DFT results

interstitial O at the coincidence interface of Al3Sc(111) with O-terminated α-quartz SiO2(0001) (area per solute 0.87 nm², supercell with 3:4 surface cells, rotation angle 30°, in-plane strains in SiO₂ of 1.7% and 1.7%) was studied in RPBE (remark: not checked against measurements; an idealized interface, with no sites tried inside the SiO2; the partner has distorted; may depend strongly on the coverage; a lower structure may exist), where its most negative segregation energy from an interstitial site in bulk Al₃Sc (negative if segregation is favoured) equals -2.29 eV.